Relaxed structures from a DFT study of Al substituting for Ta at the (10-12) twin boundary in WC-type TaN

They can include metastable forms and reference structures, such as a clean host or a free molecule. Learned potentials proposed many of the starting structures, and made any amorphous part.

A periodic cell (AlN88Ta87), relaxed in r2SCAN with the first 24 atoms held:
176
Lattice="5.873 5.8473 0 -5.873 5.8473 0 0 0 28.5803" pbc="T T T"
N 0 0.458 0.198
Ta -4.405 4.554 0.207
Ta -1.468 4.554 0.207
Ta 1.468 4.554 0.207
Ta 4.405 4.554 0.207
N -2.937 6.305 0.198
N 0 6.305 0.198
N 2.937 6.305 0.198
N -2.936 3.952 1.612
N 0 3.952 1.612
N 2.936 3.952 1.612
N 0 9.799 1.612
Ta 0 1.854 1.79
Ta -2.937 7.701 1.79
Ta 0 7.701 1.79
Ta 2.937 7.701 1.79
N -4.405 5.144 26.833
N -1.468 5.144 26.833
N 1.468 5.143 26.833
N 4.405 5.144 26.833
Ta -4.405 7.285 27.566
Ta -1.468 7.285 27.566
Ta 1.468 7.285 27.566
Ta 4.405 7.285 27.566
N -4.405 6.348 2.829
N -1.468 6.348 2.829
N 1.468 6.348 2.829
N 4.405 6.348 2.829
Ta -1.468 4.149 3.151
Ta 1.468 4.149 3.151
Ta -1.468 9.995 3.151
Ta 1.468 9.996 3.151
N 0 2.714 4.014
N -2.937 8.561 4.015
N 0 8.561 4.015
N 2.936 8.561 4.014
Ta 0 0.548 4.39
Ta -2.936 6.395 4.391
Ta 0 6.395 4.391
Ta 2.936 6.395 4.39
N -4.405 4.943 5.249
N -1.469 4.944 5.249
N 1.467 4.943 5.249
N 4.404 4.943 5.248
Ta -1.468 2.766 5.666
Ta 1.468 2.765 5.668
Ta -1.468 8.611 5.669
Ta 1.468 8.612 5.668
N 0 1.317 6.505
N -2.935 7.163 6.509
N -0.002 7.163 6.509
N 2.935 7.164 6.505
Ta -2.936 4.986 6.922
Ta -0.001 4.986 6.922
Ta 2.936 4.985 6.918
Ta 0 10.833 6.918
N -1.469 3.542 7.767
N 1.468 3.54 7.766
N -1.469 9.385 7.765
N 1.468 9.388 7.766
Ta -4.403 7.205 8.178
Ta -1.469 7.2 8.187
Ta 1.466 7.205 8.177
Ta 4.404 7.207 8.171
N -2.931 5.759 9.028
N -0.006 5.759 9.027
N 2.933 5.759 9.011
N 0.003 11.606 9.011
Ta -2.936 3.575 9.442
Ta -0.001 3.575 9.443
Ta 2.935 3.572 9.44
Ta 0.001 9.42 9.44
N -1.469 2.135 10.261
N 1.477 2.138 10.269
N -1.469 7.979 10.287
N 1.459 7.986 10.268
Ta -4.395 5.789 10.682
Ta -1.469 5.803 10.733
Ta 1.457 5.789 10.682
Ta 4.404 5.786 10.66
N 2.929 4.37 11.534
N 0.007 10.217 11.534
N -2.933 4.348 11.569
N -0.005 4.348 11.569
Ta 0.002 2.169 11.958
Ta -2.927 8.043 11.977
Ta -0.011 8.043 11.977
Ta 2.934 8.017 11.958
N 4.404 6.597 12.545
N -4.393 6.595 12.571
N 1.456 6.595 12.571
N -1.469 6.679 12.715
Ta 4.404 4.507 13.243
Ta -1.469 4.388 13.274
Ta 1.487 4.4 13.294
Ta 1.448 10.247 13.293
N -2.939 5.328 14.503
N 0.001 5.328 14.503
N 2.928 5.414 14.496
Ta -4.389 7.171 14.511
Ta 1.451 7.172 14.51
Ta 4.404 7.159 14.502
N 0.007 11.261 14.496
Al -1.469 6.726 14.7
N -2.893 7.692 15.841
N -0.045 7.692 15.841
N 0.004 1.865 15.907
N 2.931 7.713 15.907
Ta -2.951 3.956 16.081
Ta 0.013 3.957 16.081
Ta 2.935 3.971 16.054
Ta 0 9.818 16.054
N -4.405 5.326 17.107
N -1.469 5.336 17.083
N 1.468 5.326 17.107
N 4.404 5.332 17.107
Ta -1.469 1.678 17.435
Ta 1.479 1.673 17.428
Ta -1.469 7.531 17.403
Ta 1.456 7.52 17.428
N -2.939 3.122 18.291
N 0.001 3.123 18.291
N 2.942 3.122 18.268
N -0.006 8.969 18.268
Ta -2.935 5.291 18.665
Ta -0.003 5.291 18.665
Ta 2.936 5.288 18.661
Ta -0.001 11.136 18.661
N -4.402 6.747 19.522
N 1.465 6.747 19.522
N 4.405 6.746 19.524
N -1.468 6.752 19.52
Ta -1.469 3.083 19.941
Ta 1.468 3.08 19.936
Ta -1.469 8.926 19.932
Ta 1.468 8.927 19.936
N -2.937 4.536 20.779
N 0 4.536 20.779
N 2.936 4.534 20.777
N 0 10.382 20.777
Ta 0 0.869 21.19
Ta -2.936 6.718 21.19
Ta -0.001 6.718 21.19
Ta 2.936 6.717 21.19
N -1.468 2.321 22.038
N 1.469 2.321 22.036
N -1.468 8.168 22.036
N 1.468 8.169 22.036
Ta -4.405 4.506 22.446
Ta -1.468 4.506 22.447
Ta 1.468 4.506 22.446
Ta 4.405 4.505 22.444
N 0 0.11 23.286
N -2.937 5.958 23.287
N 0 5.958 23.287
N 2.936 5.958 23.286
Ta 0 2.3 23.711
Ta -2.937 8.147 23.711
Ta 0 8.147 23.711
Ta 2.936 8.147 23.711
N -1.469 3.742 24.543
N 1.468 3.742 24.543
N -1.468 9.589 24.542
N 1.468 9.589 24.543
Ta -4.405 5.938 24.949
Ta -1.468 5.938 24.95
Ta 1.468 5.938 24.949
Ta 4.405 5.937 24.949
N 0 1.53 25.829
N -2.937 7.378 25.829
N 0 7.378 25.829
N 2.936 7.378 25.829
Ta -2.937 3.703 26.246
Ta 0 3.703 26.246
Ta 2.937 3.703 26.246
Ta 0 9.55 26.246

A slab (AlN88Ta87, net moment 1.8 μB), relaxed in r2SCAN with the first 24 atoms held:
176
Lattice="5.873 5.8473 0 -5.873 5.8473 0 0 0 40.48" pbc="T T F"
N -4.404 5.223 18.305
N -1.467 5.223 18.305
N 1.469 5.222 18.305
N 4.405 5.223 18.305
Ta -1.467 1.519 19.036
Ta 1.469 1.519 19.036
Ta -1.468 7.366 19.036
Ta 1.469 7.366 19.036
N 0.001 0.54 20.251
Ta -4.404 4.637 20.262
Ta -1.467 4.637 20.262
Ta 1.469 4.637 20.262
Ta 4.405 4.637 20.262
N -2.936 6.387 20.251
N 0.001 6.387 20.251
N 2.937 6.387 20.251
N -2.936 4.034 21.664
N 0.001 4.033 21.664
N 2.937 4.034 21.664
N 0.001 9.881 21.664
Ta 0.001 1.935 21.844
Ta -2.936 7.782 21.844
Ta 0.001 7.782 21.844
Ta 2.937 7.782 21.844
Ta -4.409 6.182 6.516
Ta 1.473 6.181 6.516
Ta 4.405 6.188 6.503
Al -1.468 6.222 6.692
N 0.007 1.774 7.31
N -2.92 7.646 7.301
N -0.016 7.646 7.3
N 2.93 7.622 7.31
Ta -2.948 3.944 7.605
Ta 0.012 3.944 7.605
Ta 2.932 3.956 7.616
Ta 0.005 9.803 7.615
N -4.408 5.436 8.483
N -1.468 5.409 8.528
N 1.472 5.436 8.483
N 4.405 5.428 8.489
Ta -1.468 1.765 8.912
Ta 1.476 1.765 8.909
Ta -1.468 7.619 8.926
Ta 1.461 7.612 8.909
N -2.942 3.219 9.734
N 0.006 3.219 9.735
N 2.938 3.227 9.749
N 0 9.074 9.749
Ta -2.93 5.387 10.15
Ta -0.006 5.387 10.15
Ta 2.937 5.389 10.155
Ta 0 11.237 10.155
N -4.404 6.84 11.005
N -1.468 6.837 11.01
N 1.468 6.84 11.005
N 4.405 6.84 11.006
Ta -1.468 3.18 11.415
Ta 1.469 3.183 11.417
Ta -1.468 9.03 11.419
Ta 1.468 9.03 11.417
N -2.936 4.627 12.251
N 0 4.628 12.251
N 2.937 4.628 12.252
N 0.001 10.475 12.252
Ta 0.001 0.968 12.67
Ta -2.936 6.814 12.671
Ta 0.001 6.814 12.671
Ta 2.937 6.815 12.67
N -1.468 2.416 13.51
N 1.469 2.416 13.51
N -1.468 8.263 13.511
N 1.469 8.264 13.51
Ta -4.404 4.599 13.925
Ta -1.468 4.599 13.924
Ta 1.469 4.599 13.925
Ta 4.405 4.6 13.925
N 0.001 0.202 14.76
N -2.936 6.049 14.76
N 0 6.049 14.76
N 2.937 6.05 14.76
Ta 0.001 2.39 15.188
Ta -2.936 8.238 15.188
Ta 0.001 8.238 15.188
Ta 2.937 8.238 15.188
N -1.468 3.83 16.015
N 1.469 3.83 16.015
N -1.468 9.678 16.015
N 1.469 9.678 16.015
Ta -4.404 6.025 16.425
Ta -1.467 6.025 16.425
Ta 1.469 6.025 16.425
Ta 4.405 6.025 16.425
N 0.001 1.615 17.299
N -2.936 7.463 17.299
N 0.001 7.463 17.299
N 2.937 7.463 17.299
Ta -2.936 3.787 17.719
Ta 0.001 3.787 17.719
Ta 2.937 3.787 17.719
Ta 0.001 9.635 17.719
N -4.404 6.42 22.874
N -1.468 6.42 22.874
N 1.469 6.42 22.874
N 4.405 6.42 22.874
Ta -1.468 4.22 23.2
Ta 1.469 4.22 23.2
Ta -1.468 10.067 23.2
Ta 1.469 10.067 23.2
N 0.001 2.779 24.055
N -2.936 8.627 24.055
N 0.001 8.627 24.055
N 2.937 8.627 24.055
Ta 0.001 0.613 24.435
Ta -2.936 6.46 24.435
Ta 0.001 6.46 24.435
Ta 2.937 6.46 24.435
N -4.404 5.005 25.288
N -1.468 5.005 25.288
N 1.469 5.005 25.288
N 4.405 5.005 25.288
Ta -1.468 2.826 25.711
Ta 1.469 2.826 25.711
Ta -1.468 8.673 25.711
Ta 1.469 8.673 25.711
N 0.001 1.375 26.54
N -2.936 7.222 26.54
N 0.001 7.222 26.54
N 2.937 7.222 26.54
Ta -2.936 5.042 26.962
Ta 0.001 5.042 26.962
Ta 2.937 5.042 26.962
Ta 0.001 10.889 26.962
N -1.468 3.596 27.801
N 1.469 3.596 27.801
N -1.468 9.443 27.801
N 1.469 9.443 27.801
Ta -4.404 7.259 28.217
Ta -1.468 7.259 28.217
Ta 1.469 7.259 28.217
Ta 4.405 7.259 28.217
N -2.936 5.813 29.03
N 0.001 5.813 29.03
N 2.937 5.813 29.03
N 0.001 11.66 29.03
Ta -2.936 3.615 29.486
Ta 0.001 3.615 29.486
Ta 2.937 3.615 29.486
Ta 0.001 9.462 29.486
N -1.467 2.186 30.337
N 1.469 2.186 30.337
N -1.467 8.034 30.337
N 1.469 8.034 30.337
Ta -4.404 5.858 30.701
Ta -1.468 5.858 30.701
Ta 1.469 5.858 30.701
Ta 4.405 5.858 30.701
N -2.936 4.421 31.467
N 0.001 4.421 31.467
N 2.937 4.421 31.467
N 0.001 10.269 31.467
Ta 0 2.183 32.093
Ta -2.936 8.03 32.093
Ta 0 8.03 32.093
Ta 2.937 8.03 32.093
N -4.404 6.61 32.694
N -1.468 6.61 32.694
N 1.469 6.61 32.694
N 4.405 6.61 32.694
Ta -4.405 4.514 33.213
Ta -1.468 4.514 33.213
Ta 1.468 4.514 33.213
Ta 4.405 4.514 33.213
N -2.936 3.552 33.978
N 0 3.552 33.978
N 2.937 3.552 33.978
N 0 9.399 33.978

A slab (AlN88Ta87, net moment 4 μB), relaxed in r2SCAN with the first 24 atoms held:
176
Lattice="5.873 5.8473 0 -5.873 5.8473 0 0 0 40.48" pbc="T T F"
N -4.404 5.223 18.305
N -1.467 5.223 18.305
N 1.469 5.222 18.305
N 4.405 5.223 18.305
Ta -1.467 1.519 19.036
Ta 1.469 1.519 19.036
Ta -1.468 7.366 19.036
Ta 1.469 7.366 19.036
N 0.001 0.54 20.251
Ta -4.404 4.637 20.262
Ta -1.467 4.637 20.262
Ta 1.469 4.637 20.262
Ta 4.405 4.637 20.262
N -2.936 6.387 20.251
N 0.001 6.387 20.251
N 2.937 6.387 20.251
N -2.936 4.034 21.664
N 0.001 4.033 21.664
N 2.937 4.034 21.664
N 0.001 9.881 21.664
Ta 0.001 1.935 21.844
Ta -2.936 7.782 21.844
Ta 0.001 7.782 21.844
Ta 2.937 7.782 21.844
Ta -4.404 6.19 6.499
Ta -1.468 6.19 6.499
Ta 1.469 6.19 6.499
Ta 4.405 6.19 6.498
N 0.001 1.784 7.31
N -2.936 7.632 7.31
N 0.001 7.632 7.31
N 2.937 7.632 7.31
Ta -2.936 3.959 7.607
Ta 0 3.96 7.607
Ta 2.937 3.959 7.607
Ta 0 9.807 7.607
N -4.405 5.428 8.485
N -1.468 5.428 8.485
N 1.469 5.428 8.485
N 4.405 5.428 8.485
Ta -1.468 1.766 8.913
Ta 1.468 1.766 8.913
Ta -1.468 7.613 8.913
Ta 1.468 7.613 8.913
N -2.936 3.222 9.748
N 0 3.223 9.748
N 2.937 3.222 9.748
N 0 9.07 9.748
Ta -2.936 5.389 10.151
Ta 0 5.389 10.151
Ta 2.937 5.389 10.151
Ta 0 11.236 10.151
N -4.405 6.839 11.007
N -1.468 6.839 11.007
N 1.469 6.839 11.007
N 4.405 6.839 11.007
Ta -1.468 3.183 11.417
Ta 1.468 3.183 11.417
Ta -1.468 9.03 11.417
Ta 1.468 9.03 11.417
N -2.936 4.628 12.252
N 0 4.628 12.252
N 2.937 4.628 12.252
N 0 10.476 12.252
Ta 0 0.968 12.67
Ta -2.936 6.815 12.67
Ta 0 6.815 12.67
Ta 2.937 6.815 12.67
N -1.468 2.416 13.511
N 1.469 2.416 13.511
N -1.468 8.264 13.511
N 1.469 8.264 13.511
Ta -4.404 4.599 13.925
Ta -1.468 4.599 13.925
Ta 1.469 4.599 13.925
Ta 4.405 4.599 13.925
N 0.001 0.202 14.76
N -2.936 6.049 14.76
N 0.001 6.05 14.76
N 2.937 6.05 14.76
Ta 0.001 2.391 15.188
Ta -2.936 8.238 15.188
Ta 0.001 8.238 15.188
Ta 2.937 8.238 15.188
N -1.468 3.83 16.015
N 1.469 3.83 16.015
N -1.468 9.678 16.015
N 1.469 9.678 16.015
Ta -4.404 6.025 16.425
Ta -1.468 6.025 16.425
Ta 1.469 6.025 16.425
Ta 4.405 6.025 16.425
N 0.001 1.615 17.299
N -2.936 7.463 17.299
N 0.001 7.463 17.3
N 2.937 7.463 17.3
Ta -2.936 3.787 17.719
Ta 0.001 3.787 17.719
Ta 2.937 3.787 17.719
Ta 0.001 9.635 17.719
N -4.404 6.42 22.874
N -1.468 6.42 22.874
N 1.469 6.42 22.874
N 4.406 6.42 22.874
Ta -1.468 4.219 23.201
Ta 1.469 4.22 23.2
Ta -1.468 10.067 23.2
Ta 1.469 10.067 23.2
N 0 2.779 24.056
N -2.936 8.626 24.055
N 0.001 8.626 24.055
N 2.938 8.626 24.056
Ta 0 0.613 24.435
Ta -2.936 6.46 24.435
Ta 0.001 6.46 24.435
Ta 2.938 6.46 24.435
N -4.403 5.005 25.288
N -1.468 5.005 25.288
N 1.468 5.005 25.288
N 4.405 5.005 25.287
Ta -1.468 2.824 25.715
Ta 1.468 2.826 25.71
Ta -1.468 8.673 25.71
Ta 1.47 8.673 25.71
N -0.002 1.374 26.544
N -2.935 7.221 26.54
N -0.001 7.221 26.54
N 2.94 7.221 26.544
Ta -2.935 5.042 26.961
Ta -0.001 5.042 26.962
Ta 2.937 5.041 26.96
Ta 0 10.888 26.96
N -1.468 3.592 27.805
N 1.465 3.598 27.797
N -1.468 9.443 27.795
N 1.472 9.445 27.797
Ta 4.405 7.249 28.233
Ta -4.407 7.261 28.214
Ta -1.468 7.259 28.216
Ta 1.472 7.261 28.214
N -2.933 5.817 29.032
N -0.003 5.817 29.032
N 2.939 5.808 29.034
N -0.002 11.655 29.033
Ta -2.929 3.615 29.489
Ta -0.007 3.615 29.489
Ta 2.927 3.618 29.474
Ta 0.011 9.465 29.473
N 1.455 2.198 30.333
N 1.482 8.045 30.333
N -1.468 2.165 30.366
N -1.468 8.049 30.378
Ta -4.403 5.863 30.678
Ta -1.468 5.883 30.712
Ta 1.467 5.862 30.678
Ta 4.405 5.806 30.753
N 2.845 4.433 31.396
N 0.093 10.281 31.394
N -2.928 4.443 31.465
N -0.009 4.443 31.466
Ta -0.007 2.203 32.103
Ta 2.944 8.049 32.102
Ta -2.975 8.086 32.156
Ta 0.038 8.085 32.153
N -4.379 6.647 32.666
N -1.471 6.648 32.688
N 1.44 6.647 32.666
N 4.404 6.563 32.767
Ta -4.44 4.533 33.181
Ta -1.47 4.523 33.232
Ta 1.499 4.533 33.182
Al 4.402 4.729 33.369
N 3.021 3.559 33.803
N -0.09 9.407 33.801
N -2.963 3.58 33.977
N 0.022 3.58 33.977
